DFT results

PBEsol ΔSCF on HSE06 geometries run on orthorhombic Hf0.5Zr0.5O2(100) slab supported on non-crystalline SiO2, Zr atom (bonded to 6 O at 1.98 to 2.41 Å; 7.3 Å from the defect's centre; 1.5 Å into the orthorhombic Hf0.5Zr0.5O2 from the interface) at an O vacancy with added H (charge +3; 1.4 Å into the amorphous SiO2 from the interface) in a stack (remark: atoms' shifts narrowly missed their lab check; one small model of the interface; the alloy is an ordered stand-in; includes a wider rearrangement of the stack; atoms move off their sites; the passivant doesn't stay bonded at the defect) finished: core-level Zr 3d binding-energy shift (relative to the same atom without the defect) = 0.51 eV, initial-state part of the Zr 3d shift (relative to the same atom without the defect) = 0.62 eV, final-state (screening) part of the Zr 3d shift (relative to the same atom without the defect) = -0.11 eV
r2SCAN ΔSCF on HSE06 geometries run on amorphous Al2O3 with an amorphous ZrO2 overlayer, Zr atom (bonded to 6 O at 2.06 to 2.33 Å and 1 Al at 3.19 Å; 2.3 Å from the defect's centre; 0.6 Å into the amorphous ZrO2 from the interface) at an O vacancy (charge 0; 0.9 Å into the amorphous Al2O3 from the interface) in a stack (remark: atoms' shifts narrowly missed their lab check; one small model of the interface; includes a wider rearrangement of the stack) finished: core-level Zr 3d binding-energy shift (relative to the mean line inside the amorphous ZrO2 without the defect) = -0.35 eV
PBEsol ΔSCF on r2SCAN geometries run on (010)-oriented monoclinic ZrO2 between two (001)-oriented TiN electrodes, Zr atom (bonded to 4 O at 1.92 to 2.10 Å, 1 Cl at 2.61 Å and 1 N at 2.87 Å; bonded to the added Cl; 2.8 Å into the monoclinic ZrO2(010) from the electrode's outer plane) at Cl on O's site (2.3 Å into the monoclinic ZrO2(010) from the electrode's outer plane) in a stack (remark: atoms' shifts narrowly missed their lab check; one small model of the interface; the stack has a lower, rebuilt form; includes a wider rearrangement of the stack; the stack's own moments are left out; without the defect, a final state screened by an electron from the metal, up to 1 eV under the poorly screened one; a final state screened by an electron from the metal, up to 1 eV under the poorly screened one) finished: core-level Zr 3d binding-energy shift (relative to the same atom without the defect) = 0.38 eV, initial-state part of the Zr 3d shift (relative to the same atom without the defect) = 0.65 eV, final-state (screening) part of the Zr 3d shift (relative to the same atom without the defect) = -0.27 eV
r2SCAN ΔSCF run on monoclinic ZrO2 [P21/c], Ir on Zr's site, charge -3, atom: Zr with 7 O at 2.09 to 2.29 Å and 1 Ir at 2.68 Å, 2.7 Å from the defect (remark: such values missed their lab check, which had only other elements) finished: core-level Zr 3d binding-energy shift (relative to the perfect crystal) = -1.21 eV, initial-state part of the Zr 3d shift (relative to the perfect crystal) = -0.91 eV, final-state (screening) part of the Zr 3d shift (relative to the perfect crystal) = -0.30 eV
HSE06 ΔSCF on r2SCAN geometries run on HfZrO4 [Pc], La on Hf's site next to W on Hf's site, polar orthorhombic phase, Hf and Zr in alternate (001) planes, charge +1, atom: Zr with 7 O at 2.01 to 2.30 Å, 3.5 Å from the defect (remark: such values missed their lab check, which had only other elements) finished: core-level Zr 3d binding-energy shift (relative to the perfect crystal) = 0.24 eV
HSE06 ΔSCF run on orthorhombic Hf0.5Zr0.5O2(100) slab supported on non-crystalline Al2O3, Zr atom (bonded to 6 O at 2.01 to 2.24 Å; 2.4 Å from the defect's centre; 1.5 Å into the orthorhombic Hf0.5Zr0.5O2 from the interface) at an O vacancy (charge +2; at the interface) in a stack (remark: atoms' shifts narrowly missed their lab check; one small model of the interface; the alloy is an ordered stand-in) finished: core-level Zr 3d binding-energy shift (relative to the mean line inside the orthorhombic Hf0.5Zr0.5O2 without the defect) = 0.26 eV
PBEsol ΔSCF on r2SCAN geometries run on orthorhombic Hf0.5Zr0.5O2 capacitor with TiN(111) electrodes, Zr atom (bonded to 5 O at 2.17 to 2.34 Å; bonded to the added O; 2.5 Å into the orthorhombic Hf0.5Zr0.5O2 from the electrode's outer plane that the polarization points towards) at interstitial O (1.4 Å outside the electrode's outer plane that the polarization points towards) in a stack (remark: atoms' shifts narrowly missed their lab check; one small model of the interface; the stack's own moments are left out; without the defect, a final state screened by an electron from the metal, up to 1 eV under the poorly screened one; a final state screened by an electron from the metal, up to 1 eV under the poorly screened one) finished: core-level Zr 3d binding-energy shift (relative to the same atom without the defect) = 0.30 eV, initial-state part of the Zr 3d shift (relative to the same atom without the defect) = 0.27 eV, final-state (screening) part of the Zr 3d shift (relative to the same atom without the defect) = 0.03 eV
r2SCAN ΔSCF run on zircon-type ZrSiO4, Y-for-Zr substitution, charge -1, atom: Zr with 8 O at 2.10 to 2.34 Å, 3.6 Å from the defect (remark: such values missed their lab check, which had only other elements) finished: core-level Zr 3d binding-energy shift (relative to the perfect crystal) = -0.30 eV, initial-state part of the Zr 3d shift (relative to the perfect crystal) = -0.32 eV, final-state (screening) part of the Zr 3d shift (relative to the perfect crystal) = 0.02 eV